orthorhombic MnFeCoNi5 (Amm2)
functional: DFT-PBEsol
remark: without LO-TO splitting
highest phonon wavenumber at q = 0 (without LO–TO splitting): 296 cm-1

tetragonal Ce2AsCl2I (P4mm), +3% uniaxial strain along [001]
functional: DFT-PBEsol
maximum site-projected spin moment: 0.935 μ_B
ΔE vs. the undeformed cell: 5.704 meV per atom
stress along the uniaxial loading direction (positive for tension): 2.481 GPa
density of states within about 0.2 eV of the Fermi energy: 2.785 states/eV per atom
spin polarization near E_F: 96.32 %

rhombohedral C (carbon) (R-3m), +1% uniaxial strain along [0001], other dimensions held
functional: rVV10
ΔE vs. the undeformed cell: 0.116 meV per atom
stress along the uniaxial loading direction (positive for tension): 0.399 GPa

cubic Ag2HfSO6 (Fm-3m)
functional: hybrid DFT (HSE06)
a: 7.456 angstrom
ρ: 8.370 g cm⁻³
⟨d_NN⟩: 1.897 angstrom
shortest Hf–X distance (X in the first shell): 2.068 angstrom
distance from Hf to its farthest first-shell neighbor: 2.068 angstrom